First-principles data

crystal, space group, case, theory, remark, result
SrScHfPt2, I-4m2, "(100) surface, 6.8 Å film", hybrid DFT (HSE06), -, work function 3.47 eV
CsCl-type RuSc, -, "Mn on the Sc site, 1 of 16 replaced", PET-OMat-S (machine-learned potential), -, substitution energy 1.26 eV
AlGaBaTe4, -, "film, in (100) orientation,, about 8 Å thick, orientation given in the ordered crystal's axes, with selenium in place of the outermost tellurium", hybrid DFT (HSE06), -, theoretical band gap 2.80 eV
HfZr2N, Immm, "(010) surface, 8.8 Å film", DFT (PBEsol), -, surface energy 1.87 J/m²
InLa5Se4, I4/m, -, DFT (PBEsol), -, density of states within about 0.2 eV of the Fermi level 0.495 states/eV per atom; shear modulus (Hill average) 33.11 GPa; Young's modulus (Hill average) 85.39 GPa; elastic constant C11 147.1 GPa; elastic constant C12 37.95 GPa; elastic constant C13 17.68 GPa
V2Te, P4/nmm, "Se substituting for Te, 1 in 8", PET-OMat-S (machine-learned potential), doubtful: it includes the strain energy of another functional's geometry, substitution energy -0.92 eV
zirconium(IV) telluride (ZrTe2), C2/m, -, vdW-DF3-opt2, -, density of states within about 0.4 eV of the Fermi level 0.375 states/eV per atom
CaSr2Ba3, Pm, -, DFT (r2SCAN), -, volume 58.8 Å³ per atom
Ru3VSi2(110) slab, P4/mmm, 8.2 Å thin film, rMS-RPBEl, -, density of states within about 0.2 eV of the Fermi level 0.442 states/eV per atom; spin polarisation near the Fermi level 19.29 %
AlZn8Pt6(0001) slab, R-3, 10.3 Å thin film, optPBE-vdW, -, work function 4.50 eV
Cs2VCl4Br2, I4/mmm, "Ba substituting for Cs, 1 in 8", r²SCAN+D3(BJ), doubtful: the reference from which the result counts may be unsound, substitution energy -3.64 eV
ZnCd3MgTe5, Cm, -, PBE0@PBE, -, theoretical widest gap near the Fermi level 2.293 eV; theoretical gap between filled and empty levels 2.293 eV
tetragonal rutile tin(IV) oxide(101) slab, -, 13.3 Å thin film, hybrid DFT (HSE06), -, surface energy 1.63 J/m²
RhWO5, Pmma, -, DFT (r2SCAN), -, volume 11.4 Å³ per atom
Al3Cu2NiHfSc2, Amm2, -, mBEEF, doubtful: it includes the strain energy of another functional's geometry, formation energy -0.57 eV per atom
LaGa6Al, P4/mmm, "Tl substituting for Al, 1 in 4", optPBE-vdW, doubtful: it includes the strain energy of another functional's geometry, substitution energy 1.16 eV
CoNb2(101) slab, I4/mcm, 3.8 Å thin film, r²SCAN+rVV10, -, surface energy 2.93 J/m²
PbLiCsSe2, -, "film, in (001) orientation,, about 10 Å thick, orientation given in the ordered crystal's axes, with rubidium in place of the outermost cesium", HSE12, -, theoretical smallest direct gap 2.515 eV
Hf3TaS2Te5Se, Pm, -, DFT (LDA), doubtful: it includes the strain energy of another functional's geometry, formation energy -0.93 eV per atom
ScBi2S4Cl, C2/m, "(010) surface, 7.8 Å film", DFT (PBEsol), -, electron affinity 4.45 eV
ZnP2, Pna21, "(010) surface, 7.6 Å film", HISS, doubtful: it includes the strain energy of another functional's geometry, surface energy 1.37 J/m²
ZnMg3Ca(010) slab, P21/m, 4.3 Å thin film, HISS, -, theoretical band gap 0.00 eV
Bi2GaY6, P-62m, "neutral Ga interstitial, supercell of 27 atoms", DFT (r2SCAN), -, largest shift of a host atom 1.230 Å
In4CuPd(100) slab, I422, 9.9 Å thin film, DFT (r2SCAN), -, mean distance to the nearest neighbour 2.714 Å; distance between the film's outermost nuclei 8.533 Å; shortest distance between two atoms 2.702 Å
RuCoYGe2(100) slab, I-4m2, 6.1 Å thin film, DFT (PBEsol), -, surface energy 2.09 J/m²
Co4RuZr5, P4/mmm, -, MACE-MPA-0 (machine-learned potential), -, lowest optical phonon at the zone centre (negative if imaginary) 39.17 cm⁻¹
CoI3, R-3, -, DFT (PBEsol), -, electron effective mass 1.94 electron masses
L12 Ir3Ta(311) slab, -, 4.7 Å thin film, DFT (LDA), -, density of states within about 0.2 eV of the Fermi level 0.879 states/eV per atom
Co2HfSi2, I4/mmm, "Ga substituting for Si, 1 in 10", hybrid DFT (HSE06), -, density of states within about 0.4 eV of the Fermi level 0.287 states/eV per atom
LiBaBi, P4/nmm, "(100) surface, 7.5 Å film", WC, -, ionization energy 2.61 eV
Zn4WHf, F-43m, "neutral Zn monovacancy, supercell of 24 atoms", DFT (PBEsol), -, density of states within about 0.4 eV of the Fermi level 0.707 states/eV per atom
Mg5Pt6Al, Immm, "(001) surface, 18.7 Å film", r²SCAN+SOC, -, work function 4.17 eV